r²SCAN predicts that ordered Ga0.6Al0.4P0.4Sb0.6(0 1 0) surface (space group Cm) (film thickness 4.1 Å) has a conduction band minimum below the vacuum level of 3.6 eV. HSE06 predicts that KTlCl4(0 0 1) surface (space group I41/a) (film thickness 11.3 Å) has a conduction band minimum below the vacuum level of 4.6 eV. rev-vdW-DF2 gives a sheet of HfZr3Se8 (space group R-3m) (3 layers) a conduction band minimum below the vacuum level of 5.4 eV. TASK gives Li2CaI4(1 1 0) surface (space group C2/m) (film thickness 4.3 Å) a conduction band minimum below the vacuum level of 1.0 eV.